* otherwise saturated H/Si(001)-(2×1) surface, reaction Si2Cl6(g) → Si2Cl5* + Cl* (dissociative adsorption) at the two atoms of one dimer (bare Si and bare Si), 2.36 nm² supercell: r2SCAN+rVV10 (remark: not checked against measurements) adsorption energy before reaction (negative if bound) -0.49 eV, reaction energy (from the separated reactants to the product) -2.75 eV
* α-quartz SiO₂(0001) with a silanol number of 9.7 OH/nm² (all geminal), etch step (*O)SiF3 + PF5(g) → *OPF4 + SiF4(g) (PF5 breaking the last Si-O back bond; once the site has reacted with 1 HF), 1.44 nm² surface cell: HSE06-D3(BJ)//r2SCAN+rVV10 with a ωB97M-V cluster correction (remark: not checked against measurements) adsorption energy before reaction (negative if bound) -0.26 eV